Calculated properties

In8P2As3Sb3 (P3m1) was studied in PBEsol+D3(BJ) (remark: doubtful: it includes the strain energy of another functional's geometry), where its E_form equals -0.01 eV/atom.
Ni6Fe3GeSi2 (P-3m1) was studied in DFT (PBEsol), where its E_form equals -0.27 eV/atom.